Simulation summary

| Compound | Symmetry | Theory | Computed minimum direct band gap [eV] | Bandgap calculated with spin–orbit coupling (SOC) [eV] |
|---|---|---|---|---|
| Rb2O2 | #189 | HSE06 | 3.75 | 3.73 |
| BaSi4O9 | P-6c2 | HSE06 | 6.40 | 6.19 |